LDA run on TlSiS3 (space group No. 162) (remark: without LO-TO splitting) finished: ω_max(Γ) = 532 cm^-1
r²SCAN run on FeAu7 (space group No. 225) (remark: not the ground state; without LO-TO splitting) finished: ω_max(Γ) = 155 cm^-1
PET-MAD-S 1.6 (machine-learned potential) run on ordered LiInS1.5Se0.5 (space group No. 5) (remark: without LO-TO splitting) finished: ω_max(Γ) = 370 cm^-1
SevenNet-0 (machine-learned potential) run on NiPtSn2 (space group No. 164) (remark: without LO-TO splitting) finished: ω_max(Γ) = 183 cm^-1